First-principles data

gallium nitride, missing Ga atom complexed with substitutional Si on the Ga site (v_Ga–Si_Ga), charge 0, spin 1, about C1 symmetry, nucleus: Ga with 4 N at 1.93 to 1.95 Å, 3.89 Å from the atom with the most spin, mean of 2 alike by DD-PBE0 on HSE06 geometries (remark: the ground state is unsure; the isotropic part lacks core polarization) → isotropic hf interaction constant a of ⁶⁹Ga -48.2 MHz, ⁶⁹Ga anisotropic hyperfine parameter b (A∥ = a + 2b) 0.39 MHz